Simulation summary

When a (010)-oriented orthorhombic Cu2SiS3 surface (No. 44) (10.8 Å thick) is calculated with HSE06 hybrid DFT, the ionization potential is 5.35 eV.
We ran mTASK on the (11-20) surface of GaBN2 (P3m1) (7.2 Å film) and found that its ionization potential is 5.01 eV.
When a (001)-oriented orthorhombic Sr2Sn surface (No. 62) (15.0 Å thick) is calculated with r2SCAN meta-GGA, the ionization potential is 2.61 eV.
When the (100) surface of ZnGeO3 (Pnma) (7.6 Å film) is calculated with HSE12s, the ionization potential is 7.94 eV.